At the r2SCAN level, a regular Hf atom (as a self-trapping site) near the interface of amorphous HfO2 on amorphous SiO2 (1.7 Å deep in the a-HfO2 layer measured from interface 1, bonded to 6 O) (remark: one site in one model; one charge is only metastable; the glass itself may hold the carrier; the same calculation in HSE06 missed its lab check) shows a (-1/-2) charge transition level above the VBM of amorphous HfO2 of 4.70 eV.